Calculated properties

r²SCAN+rVV10 gives RbKBeI4 [#11] an electron mass (at 13° from c) of 0.34 m_e, an electron mass (along b) of 0.43 m_e and an electron mass (at 13° from the normal to the bc plane) of 0.50 m_e.